| Formula | Symmetry | System | Theory | Remark | Result |
|---|---|---|---|---|---|
| monoclinic P21/c Hf0.5Zr0.5O2 doped with 6.25% Ce on the cation sites | - | coherent with the (001) plane of the polar phase at +1% biaxial strain, in its own most stable orientation, one SQS supercell (Hf15Zr15Ce2O64) | HSE06 on r²SCAN+rVV10 geometries | not checked against measurements | energy relative to the polar o-phase (Pca2_1) film -45.7 meV per formula unit |
| I2 adspecies on the Si termination of NbSi2(10-12) | - | - | RPBE//rev-vdW-DF2 | the same calculation in rev-vdW-DF2 missed its lab check; some starts fell apart, so it may be short-lived | binding energy to the surface (negative if bound) -0.29 eV; E_f (vs. HI(g), H2(g)) -0.21 eV |
| Nd-doped layered hexagonal GaN (33.3% of cation sites, layers held flat) | - | relaxed lattice parameters and positions (zero stress), one Ga32Nd16N48 SQS, no configurational averaging | r2SCAN | not checked against measurements | cell parameter a 3.565 angstrom; c-axis lattice constant 5.233 angstrom |
| Σ19 (331)[1-10] symmetric tilt grain boundary in fcc Cu | - | - | RPBE | not checked against measurements | separation work 1.88 J m-2 |
| initially bare (10-10) surface of wurtzite ZnO after O→S exchange of 0.7 per nm² | - | cell area 1.34 nm² | r²SCAN+rVV10 | - | shift of the vacuum level from the unmodified surface, relative to the potential deep in the slab 0.12 eV |
| amorphous organosilicate dielectric (SiCOH) containing one -CH3 group per silicon atom (simulated as Si22C22O33H66) | - | reaction Si-CH3 + H2 → Si-H + CH4 of one molecule with one Si-CH3 bond, once the molecule has reacted with one 1.85 Å bond taken as typical, where the attacked silicon was bonded to 3 O and 1 C and the departing carbon to 3 H and 1 Si, making angles of 110°, 111° and 112° with the bond | r²SCAN+rVV10 | the glass is a bond-switching model | q_Bader(attacked Si) 3.12 e; Bader effective charge of the attacking H atom from the molecule -0.68 e |
| hydrogen interstitial (H_i) in amorphous In-Zn oxide with In:Zn = 5:1 | - | q = +1, O–H group with O–Zn = 1.96 Å, O–In = 2.22, 2.39 Å, H···O = 1.63 Å to the next O | r2SCAN | a learned potential made the glass; this method's wavenumbers just missed their lab check | ω(O-H), harmonic stretch 2856 1/cm; bond length d(O-H) 1.008 angstrom; Q_B(H) 0.62 e |
| hydroxylated monoclinic HfO2(-111), with 2.3 terminal OH and 2.3 bridging OH per nm² | - | O atom (bonded to H and O; donating an H bond to O) of intact adsorbed H2O2, coverage 0.76 per nm² | r²SCAN on r²SCAN+rVV10 geometries | less sure, as electrons probably drifted into a level that the hole pulls down | atoms-in-molecules (AIM) charge on O with the core vacancy present and its charge counted -0.38 e; ΔN_Bader of the adsorbate (core-hole state minus ground state, overestimates charge transfer) 0.32 |
| In2S3 (monolayer, structure type α-In2Se3) | - | biaxially strained by -4%, initialized in a polar state and then relaxed, six-coordinate metal layer above the four-coordinate one | r2SCAN | not checked against measurements; another form is lower than the polar one | valence band edge E_v relative to the vacuum above the top surface -7.153 eV; CB edge position vs. top vacuum level -5.508 eV |
| unsupported 6-cation-layer (010) slab cleaved from ferroelectric o-ZrO2 (Pca21) | - | P ∥ c, 2 H2O(ads) per face, 27 Å² cell | HSE06 on r²SCAN+rVV10 geometries | not checked against measurements; sensitive to the arrangement of H | absolute electrostatic potential energy difference between the vacuum regions on either side of the slab 0.00 eV; shift in bulk-based ionization potential from the bare-slab value (averaged over both surfaces) -0.41 eV |
| β-Si3N4(0001) with 6.0 OH/nm² and 6.0 NH/nm² | - | reaction N-H* + HfCl4 → N-HfCl3* + HCl, 1.50 nm² supercell, gas pressure 10 Pa | transition-state theory on rev-vdW-DF2//r²SCAN+rVV10 | this method missed its lab check on sticking probabilities; a higher saddle may lie on the way; a lower path may exist; includes a surface proton's move; other bonds change too; the slab has a lower form; with estimated vibrations | log10 of the net rate per site in s⁻¹ at 150 °C, ignoring competing reactions -17.1; log10 of the net rate per site in s⁻¹ at 250 °C, ignoring competing reactions -13.5; log10 of the net rate per site in s⁻¹ at 350 °C, ignoring competing reactions -11.5; log10 of the net rate per site in s⁻¹ at 450 °C, ignoring competing reactions -10.0 |
| reaction dmbd* + O* → CH3C(CH2)C(CH2)CH2* + OH* on Ru(10-15) | - | dmbd: 2,3-dimethylbutadiene | rev-vdW-DF2 | not checked against measurements | energy of reaction with all species adsorbed separately 0.19 eV |
| a-InGaZnO (In:Ga:Zn = 2:1:2) | - | O atom (bonded to 3 In and 1 Zn; 3.10 Å from the defect) at an O vacancy (charge +2; the missing O was bonded to 2 Ga and 1 Zn; nearest metals Zn at 2.1 Å, Ga at 2.3 Å, Ga at 2.8 Å, Zn at 3.1 Å and In at 3.1 Å) | r2SCAN | not checked against measurements; a learned potential made the glass; without the cell's charged background, about 0.2 eV higher per unit of positive charge; with the core hole its sign may differ | initial-state O 1s binding energy relative to the average for oxygen in the defect-free film 0.23 eV; defect-induced initial-state shift in the O 1s binding energy of the same atom 0.09 eV |
| amorphous In-Ga-Zn oxide (In:Ga:Zn = 1:1:2) | - | O atom (neighbours Zn at 1.91 Å (which has 4 O), In at 2.05 Å (5 O), In at 2.26 Å (6 O)), defect-free, quenched sample 1, 1 eV broadening, energy scale calibrated to ZnO's measured peak | LAK with a full core hole on r²SCAN geometries | such values missed their lab check; a learned potential made the glass | X-ray absorption onset E_onset at the O K edge (0.25 Mb criterion) 530.97 eV; O K-edge XAS centroid (528–548 eV) 538.21 eV; E_peak (O K-edge XAS, peak 1 of 4) 533.3 eV; energy position of oxygen K-edge XANES peak 2 of 4 536.2 eV; hν at O K-edge XAS peak 3 of 4 538.7 eV; O K-edge XAS peak position (4th of 4 peaks) 546.7 eV |
| amorphous In-Ga oxide (In:Ga = 3:1) | - | O atom (bonded to 3 In; to 4 In without the defect; 3.43 Å from the defect) at an O vacancy (charge 0; the missing O was bonded to 1 In and 2 Ga; nearest metals Ga at 1.5 Å, In at 1.9 Å, Ga at 2.4 Å, Ga at 2.7 Å and Ga at 3.5 Å) | r2SCAN | not checked against measurements; a learned potential made the glass; with the core hole its sign may differ | initial-state O 1s binding energy relative to the average for oxygen in the defect-free film -0.39 eV; defect-induced initial-state shift in the O 1s binding energy of the same atom -0.17 eV |
| c-Si | - | F interstitial defect adjacent to a substitutional Ge impurity (F_i–Ge_Si), charge +1, C1 but nearly Cs symmetry, local vibrational mode: the only one, an asymmetric Si-F-Si stretch | r2SCAN | - | mode frequency (harmonic) 604 1/cm; ω_harm (64-site cell, 1 k-point) 625 1/cm |
| the gas-phase dissociative ionization e⁻ + SiF2ClBr → SiF2Cl⁺ + Br + 2 e⁻ | - | - | ωB97M-V//ωB97X-D3(BJ) | not checked against measurements | thermochemical reaction threshold ΔE(0 K) 12.59 eV |
| the reaction CH3CCH* → CH3CC* + H* on Si-terminated CoSi2(111) | - | - | harmonic transition-state theory on r²SCAN+rVV10//rev-vdW-DF2 | the same calculation in rev-vdW-DF2 missed its lab check on barriers; a much lower path may exist | log10 of the rate constant of the forward reaction in s⁻¹ at 200 °C -3.3; log10 of the rate constant of the forward reaction in s⁻¹ at 300 °C -0.3; log10 of the rate constant of the forward reaction in s⁻¹ at 400 °C 1.7; log10 of the backward rate constant in site⁻¹ s⁻¹ at 300 °C and unit coverages 5.0; log10 of the reaction probability per incident gas molecule at 300 °C 0.0 |
| Ru interstitial in a-LaAlO3 | - | net charge 0, mean of per-cell minimum-energy sites | r2SCAN | this method missed its lab check; a learned potential made the glass | nearest-neighbour distance from Ru 2.10 angstrom |
| the aqueous cleavage of the Si-C bond of Si(OH)F2-CH2SiH3 (a cluster model of SiC or SiCO) by HF2⁻ | - | 3 further explicit waters, etchant at 1 mol/L, associative path | r²SCAN-D4/SMD//B3LYP-D4 | this method missed its lab check; B3LYP-D4 and ωB97M-V disagree, so the saddle may be misplaced | largest free energy barrier at 25 °C measured from the reactants or any preceding minimum 93.7 kJ mol⁻¹; common logarithm of the transition-state theory (TST) rate per bond per second in 1 molar etchant at 25 °C -3.6 |
| W(CO)6 adsorbed on amorphous SiO2 with 4.1 Si-CH3 per nm² | - | coverage 0.69 per nm², intact | r²SCAN+rVV10 | one small patch, and a learned potential made the glass | net charge of the adsorbed species by Bader partitioning -0.02 e; vacuum level shift upon adsorption 0.19 eV |
| amorphous Al2O3 with 7.2 OH per 100 Å² of surface | - | reaction [C6H6N]* + WCl5 → Cl* + [C6H6N]WCl4 at a full inhibitor layer of aniline (bound by aniline + OH* → C6H6N* + H2O; 4.5 per nm²), supercell area of 1.11 nm² | rev-vdW-DF2//r²SCAN+rVV10 | not checked against measurements; one patch of a glass that a learned potential made; the slab has a lower form; the top may be a constrained point on the way into the layer | transition-state energy relative to the separated reactants 2.12 eV; activation barrier relative to the adsorbed state 2.54 eV |
| Ti | P63/mmc | Ag migration by the interstitial mechanism | optB86b-vdW on r²SCAN geometries | not checked against measurements | transition-state solution energy of Ag, highest saddle, vs. elemental bulk Ag 3.25 eV; ΔE (true interstitial − most stable form, on a host atom's site) 0.50 eV |
| SrIn4 | C2/m | r2SCAN-relaxed structure, b < c < a | r²SCAN with spin–orbit coupling | - | ρ·λ (constant-MFP model, with ρ taken as 3/Tr σ) 26.0 ×10⁻¹⁶ Ω m² |